First-principles data

* amorphous In-Zn oxide (In:Zn = 1:2), In atom (bonded to 6 O; 3.36 Å from the defect) at an O vacancy holding one H (charge +1; as H on metal; the missing O was bonded to 2 In and 2 Zn; nearest metals Zn at 1.9 Å, In at 2.3 Å, Zn at 2.6 Å, In at 2.7 Å and Zn at 3.1 Å): DFT-r2SCAN (remark: not checked against measurements; a learned potential made the glass; without the cell's charged background, about 0.2 eV higher per unit of positive charge; with the core hole its sign may differ) initial-state In 1s binding-energy shift (relative to its element's mean in the defect-free film) -0.20 eV, initial-state In 1s binding-energy shift (relative to the same atom without the defect) 0.06 eV
* a-In2O3, In atom (bonded to 6 O; 2.05 Å from the defect) at an O vacancy (charge +2; the missing O was bonded to 3 In; nearest metals In at 2.1 Å, In at 2.2 Å, In at 2.4 Å, In at 2.8 Å and In at 3.3 Å): DFT-r2SCAN (remark: not checked against measurements; a learned potential made the glass; without the cell's charged background, about 0.2 eV higher per unit of positive charge; with the core hole its sign may differ) initial-state In 1s binding-energy shift (relative to its element's mean in the defect-free film) -0.04 eV, initial-state In 1s binding-energy shift (relative to the same atom without the defect) 0.44 eV
* amorphous 1:2:1 indium-gallium-zinc oxide, In atom (bonded to 6 O; to 5 O without the defect; 2.69 Å from the defect) at interstitial H (charge -1; as a hydroxyl; nearest metals In at 2.7 Å, In at 2.9 Å, Ga at 3.1 Å, Ga at 3.2 Å and In at 3.2 Å): DFT-r2SCAN (remark: not checked against measurements; a learned potential made the glass; metals trap two of the electrons, and in HSE06 such forms are almost never as stable as charge +1; includes a lasting rearrangement of the glass; without the cell's charged background, about 0.2 eV higher per unit of positive charge; with the core hole its sign may differ) initial-state In 1s binding-energy shift (relative to its element's mean in the defect-free film) 0.08 eV, initial-state In 1s binding-energy shift (relative to the same atom without the defect) -0.27 eV
* amorphous 2:3:1 indium-gallium-zinc oxide, In atom (bonded to 6 O; 2.62 Å from the defect) at an O vacancy (charge 0; the missing O was bonded to 2 In, 1 Ga and 1 Zn; nearest metals Zn at 1.6 Å, Ga at 1.7 Å, In at 2.4 Å, In at 2.6 Å and In at 3.5 Å): DFT-r2SCAN (remark: not checked against measurements; a learned potential made the glass; with the core hole its sign may differ) initial-state In 1s binding-energy shift (relative to its element's mean in the defect-free film) 0.74 eV, initial-state In 1s binding-energy shift (relative to the same atom without the defect) 0.06 eV
* amorphous 10:1:1 indium-gallium-zinc oxide, In atom (bonded to 5 O; 3.55 Å from the defect) at an O vacancy holding one H (charge +1; as H on metal; the missing O was bonded to 3 In and 1 Ga; nearest metals Ga at 1.9 Å, In at 2.3 Å, In at 2.5 Å, In at 2.8 Å and In at 3.5 Å): DFT-r2SCAN (remark: not checked against measurements; a learned potential made the glass; without the cell's charged background, about 0.2 eV higher per unit of positive charge; with the core hole its sign may differ) initial-state In 1s binding-energy shift (relative to its element's mean in the defect-free film) 0.41 eV, initial-state In 1s binding-energy shift (relative to the same atom without the defect) 0.01 eV
* a-InGaO (In:Ga = 2:1), In atom (bonded to 6 O; to 5 O without the defect; 3.97 Å from the defect) at interstitial H (charge +1; as a hydroxyl; nearest metals In at 2.5 Å, In at 2.6 Å, In at 2.8 Å, Ga at 2.8 Å and In at 3.1 Å): DFT-r2SCAN (remark: not checked against measurements; a learned potential made the glass; without the cell's charged background, about 0.2 eV higher per unit of positive charge; with the core hole its sign may differ) initial-state In 1s binding-energy shift (relative to its element's mean in the defect-free film) 0.45 eV, initial-state In 1s binding-energy shift (relative to the same atom without the defect) 0.11 eV
* amorphous 1:3:6 indium-gallium-zinc oxide, In atom (bonded to 5 O and 1 H; to 6 O without the defect; 2.10 Å from the defect) at an O vacancy holding two H (charge 0; as two H on metals; the missing O was bonded to 3 In and 1 Zn; nearest metals Zn at 2.3 Å, In at 2.3 Å, In at 2.4 Å, In at 2.5 Å and In at 3.0 Å): DFT-r2SCAN (remark: not checked against measurements; a learned potential made the glass; with the core hole its sign may differ) initial-state In 1s binding-energy shift (relative to its element's mean in the defect-free film) 0.11 eV, initial-state In 1s binding-energy shift (relative to the same atom without the defect) 0.09 eV
* amorphous In-Zn oxide (In:Zn = 5:1), In atom (bonded to 5 O; to 6 O without the defect; 2.45 Å from the defect) at an O vacancy (charge 0; the missing O was bonded to 3 In; nearest metals In at 1.8 Å, In at 1.9 Å, In at 2.4 Å, Zn at 3.0 Å and In at 3.8 Å): DFT-r2SCAN (remark: not checked against measurements; a learned potential made the glass; with the core hole its sign may differ) initial-state In 1s binding-energy shift (relative to its element's mean in the defect-free film) 0.35 eV, initial-state In 1s binding-energy shift (relative to the same atom without the defect) 0.34 eV